First-principles data

Cl on O's site in wolframite-type InVO4 in P2/c (site 4g at 0.25 0.12 0.61) was studied in r2SCAN with HSE06 band edges (remark: further charges may be stable), where its PL FWHM (300 K, hole capture, initial charge 0) equals 0.51 eV. Within r2SCAN, the complex formed by a substitutional aluminum impurity at the yttrium site and a substitutional silicon impurity at the yttrium site in cubic Y$_{2}$O$_{3}$ in Ia-3, no. 206 is found to have a pair binding energy for Al$_{Y}^{+}$ + Si$_{Y}^{+}$ → (Al$_{Y}$–Si$_{Y}$)$^{2+}$ (positive means attraction) of 0.77 eV, a pair binding energy for Al$_{Y}^{0}$ + Si$_{Y}^{+}$ → (Al$_{Y}$–Si$_{Y}$)$^{+}$ (positive means attraction) of 0.68 eV and a pair binding energy for Al$_{Y}^{0}$ + Si$_{Y}^{-}$ → (Al$_{Y}$–Si$_{Y}$)$^{-}$ (positive means attraction) of 0.42 eV. BaSr$_{2}$ZnO$_{4}$(100) in Cmcm, no. 63 (top layer BaSr$_{2}$ZnO$_{4}$, then BaSr$_{2}$ZnO$_{4}$, from the bulk band edges) was studied in r2SCAN, where its EA equals 0.64 eV. The complex formed by a substitutional carbon impurity at the oxygen site and an oxygen vacancy in alpha-quartz SiO$_{2}$ in P3$_{2}$21, no. 154 was studied in r2SCAN (remark: C_O–v_O(+1) has rearranged away from the named sites; C_O–v_O(0) has rearranged away from the named sites), where its transition level ε(+/0) measured from the VBM equals 2.78 eV.